Calculated properties

cadmium mercury chloride CdHgCl4, free-standing 2D crystal / LDA / electron affinity: 4.95 eV
HgZn3S2Se2 (Amm2, No. 38), +1% biaxial strain in the (010) plane / PBEsol / longest distance from Se to its first shell of neighbours: 2.600 Å / strain normal to the (010) plane: -0.828 %